Calculated properties

compound; system; theory; remark; relative energy of the parent bulk polymorph, referenced to bulk monoclinic P21/c [meV per cation]
slab model of the orthorhombic Pca21 Hf0.5Zr0.5O2 (101) surface (free-standing, 8 cation layers); c as the polar axis, Hf and Zr alternating plane by plane, 2 O removed from each face of the 37 Å² slab cell with 2 F added for each one; r²SCAN on r²SCAN+rVV10 geometries; not checked against measurements; 54.6